DFT results

[DFT-PBEsol] Al₃Ni₂Ti in No. 123 (remark: without LO-TO splitting): top zone-centre optical mode = 353 cm^-1